First-principles data

[PBE] Al2 Mo1 in I41/amd, +2% biaxial strain in the (001) plane: strain normal to the (001) plane = -2.254 %
[PBEsol] Fe1 Mn1 Ni6 in P4/mmm, -3% biaxial strain in the (001) plane: strain normal to the (001) plane = 3.225 %